| Compound | Symmetry | Method | Heat capacity per unit mass at constant volume and 298 K [J/(g K)] |
|---|---|---|---|
| Zr2O9As2 | #64 | DFT (r2SCAN) | 0.496 |
| Zn2MnP2O8 | #14 | r2SCAN+U | 0.589 |
| CaBa2F6 | #71 | DFT (r2SCAN) | 0.480 |
| Th3As4 | #220 | r2SCAN+rVV10 | 0.169 |